Simulation summary

Compound & Symmetry & Functional & Remark & ΔHf [eV atom⁻¹] \\
\hline
Ni6ScC2TeS & Pm & DFT (LDA) & - & -0.15 \\
TiZr2Pb3O9 & Cm & WC & doubtful: it includes the strain energy of another functional's geometry & -2.45 \\
Ag2Cu3Mg3 & C222 & PET-OMAD-S (machine-learned potential) & - & -0.06 \\
Fe2Co3Ni3 & P4mm & LAK & doubtful: it includes the strain energy of another functional's geometry & -0.03 \\